DFT results

Compound	System	Method	Distance from the Ir atom to its nearest neighbour, N (charge -4) [Å]	Displacement of the Ir atom from the lattice site (charge -4) [Å]
wurtzite aluminium nitride	Ir at the Al position (IrAl)	r2SCAN meta-GGA	2.14	0.59